DFT results

ordered Mo0.75W0.25Rh2 [#8] by BEEF-vdW (remark: doubtful: it includes the strain energy of another functional's geometry) → excess enthalpy over a mechanical mixture of Cmcm MoRh2 and Cmcm WRh2 -0.040 meV atom⁻¹